We ran DFT-HSE06 on the (001) strontium tellurite surface in P21/c, no. 14 (terminated by O over Sr, from the bulk band edges) and found that its conduction band minimum below the vacuum level is 0.88 eV.
We ran DFT-HSE06 on In on Zn's site next to a vacancy of Zn in zinc-blende ZnSe in F-43m and found that its complex binding energy (Fermi level in the middle of the gap, positive if bound) is 0.85 eV, its complex binding energy (Fermi level at the conduction band minimum, positive if bound) is 0.85 eV and its complex binding energy (neutral defects, positive if bound) is 2.39 eV.
When a native O interstitial in calcium ferrite-type magnesium aluminate in Pnma, no. 62 (in the growth that favours it most) is calculated with r2SCAN with HSE06 band edges (remark: further charges may be stable), the formation energy ΔEf with the Fermi level at the center of the bandgap is 3.53 eV.
When the (0001) intermetallic La3HfBi5 surface in P63/mcm, no. 193 (terminated by a half layer of HfBi2 over La3Bi3) is calculated with r2SCAN+rVV10, the outward shift δz of outer Hf atoms with respect to mid-slab is -0.40 angstrom and the outward shift δz of outer Bi atoms with respect to mid-slab is -0.17 angstrom.